compound & space group & theory & formation energy from the elements [eV/atom] \\
\hline
In2SnTeO8 & Cmmm & rev-vdW-DF2 & -1.57 \\
Nb$_6$Ga$_2$C & P4/mmm & HSE06 & -0.34 \\
CaPdAu & Imma & PET-OMat-S (machine-learned potential) & -0.74 \\
ScSH & P$\bar{6}$m2 & PBEsol & -1.52 \\